Calculated properties

HSE06 hybrid DFT predicts that the Mg2NiCu(110) surface (Fm-3m, #225) (slab thickness = 8.7 Å) has a theoretical band gap of 0.00 eV.

HSE06 hybrid DFT predicts that LaPd3Ni2 (P6/mmm, #191) has a theoretical band gap of 0.00 eV.

GGA-PBEsol predicts that the (001) surface of KCuS (Pnma) (9.3 Å film) has a theoretical band gap of 1.16 eV.

r2SCAN meta-GGA gives Hf2NiSi3 (Fmmm) a theoretical band gap of 0.00 eV.

r2SCAN-L predicts that the YbNi4P2(001) surface (P4_2/mnm, #136) (slab thickness = 8.8 Å) (remark: 4f levels left out) has a theoretical band gap of 0.00 eV. When bulk YbNi4P2 (P42/mnm) is measured, the band gap is 0 eV (metallic, no gap).

HSE06 hybrid DFT predicts that the YSc2Pd3(110) surface (P4/mmm, #123) (slab thickness = 7.1 Å) has a theoretical band gap of 0.00 eV.

HSE12s predicts that Ni2AgSn4 (R-3m, #166) has a theoretical band gap of 0.00 eV.

HSEsol gives the (110) surface of NbRh (Pmma) (6.5 Å film) a theoretical band gap of 0.00 eV. Experiment gives bulk NbRh (L1_0, P4/mmm) a band gap of 0 eV (a metal, no gap).

r2SCAN+SOC gives Pt3Sn4 (C2/m, #12) a theoretical band gap of 0.00 eV.

HSE06 hybrid DFT predicts that Ga3NP2 (Imm2, #44) has a theoretical band gap of 1.10 eV.

HSE06 hybrid DFT gives the (100) surface of Mg2Cd2HgTe5 (Imm2) (4.6 Å film) a theoretical band gap of 2.89 eV.

HSE06 hybrid DFT predicts that the Ba2CaS3(001) surface (Immm, #71) (slab thickness = 13.0 Å) has a theoretical band gap of 3.05 eV.